Simulation summary

amorphous In<sub>5</sub>Ge<sub>32</sub>Sb<sub>12</sub>Se<sub>51</sub> by r2SCAN with HSE06's shift (remark: a learned potential made the glass) => refractive index at 1550 nm 3.477
amorphous Hf<sub>0.83</sub>Ba<sub>0.17</sub>O<sub>0.732</sub>N<sub>0.732</sub> by r2SCAN+rVV10 (remark: a learned potential made the glass) => density 8.943 g/cm³, Young's modulus 123 GPa, mean coordination of the cations 5.83, mean bond length 2.274 Å, formation energy -2.62 eV/atom
amorphous Ge20In8Se72 by r2SCAN with HSE06's shift (remark: a learned potential made the glass; this method failed a lab check: Tauc gap, between like materials) => calculated Tauc gap 1.74 eV
amorphous La<sub>0.41</sub>Zr<sub>0.27</sub>Si<sub>0.23</sub>Y<sub>0.09</sub>O<sub>1.146</sub>N<sub>0.403</sub> by r2SCAN+rVV10 (remark: a learned potential made the glass) => density 5.315 g/cm³, Young's modulus 92.6 GPa, mean coordination of the cations 5.78, mean bond length 2.266 Å, formation energy -3.02 eV/atom
amorphous Ti<sub>62</sub>Zn<sub>38</sub> by DFT-r2SCAN (remark: a learned potential made the glass) => density 5.641 g/cm³, mean coordination 12.2, mean bond length 2.826 Å, formation energy -0.0295 eV/atom
amorphous 67.5HfO<sub>2</sub>·24.5Al<sub>2</sub>O<sub>3</sub>·7.9Ta<sub>2</sub>O<sub>5</sub> by DFT-r2SCAN (remark: a learned potential made the glass) => static dielectric constant 15.3
amorphous Ge<sub>38</sub>Te<sub>62</sub> by r2SCAN+rVV10 (remark: a learned potential made the glass) => Young's modulus 22.2 GPa, mean coordination 2.75, mean bond length 2.692 Å, formation energy 0.0589 eV/atom
amorphous 43.8ZnO·30.3HfO<sub>2</sub>·12.4In<sub>2</sub>O<sub>3</sub>·13.5ZrO<sub>2</sub> by r2SCAN with HSE06's shift (remark: a learned potential made the glass) => refractive index at 633 nm 2.078
amorphous 36.8Al<sub>2</sub>O<sub>3</sub>·49.6SiO<sub>2</sub>·13.5Ta<sub>2</sub>O<sub>5</sub> by DFT-HSE06 (remark: a learned potential made the glass) => calculated gap with tail states 5.03 eV
amorphous Si<sub>0.77</sub>Y<sub>0.23</sub>O<sub>1.442</sub>N<sub>0.295</sub> by r2SCAN with HSE06's shift (remark: a learned potential made the glass) => calculated Tauc gap 5.35 eV, refractive index at 633 nm 1.702
amorphous Ge<sub>18</sub>S<sub>82</sub> by r2SCAN with HSE06's shift (remark: a learned potential made the glass; this method failed a lab check: Tauc gap, between like materials) => calculated Tauc gap 2.39 eV
amorphous Al37Si34P29 oxide by r2SCAN with HSE06's shift (remark: a learned potential made the glass) => calculated Tauc gap 7.11 eV, refractive index at 633 nm 1.494
amorphous Si<sub>0.75</sub>Ca<sub>0.25</sub>O<sub>1.317</sub>N<sub>0.289</sub> by r2SCAN with HSE06's shift (remark: a learned potential made the glass) => calculated Tauc gap 5.94 eV, refractive index at 633 nm 1.655
amorphous 81Ta<sub>2</sub>O<sub>5</sub>·19Al<sub>2</sub>O<sub>3</sub> by r2SCAN+rVV10 (remark: a learned potential made the glass) => density 6.881 g/cm³, Young's modulus 93.9 GPa, mean coordination of the cations 5.40, mean bond length 1.934 Å, formation energy -3.04 eV/atom
amorphous Ge<sub>19</sub>Si<sub>23</sub>Se<sub>58</sub> by r2SCAN with HSE06's shift (remark: a learned potential made the glass) => refractive index at 1550 nm 2.575
amorphous Fe<sub>64</sub>B<sub>15</sub>P<sub>21</sub> by DFT-r2SCAN (remark: a learned potential made the glass) => density 6.714 g/cm³, mean coordination 11.2, mean bond length 2.455 Å, formation energy -0.102 eV/atom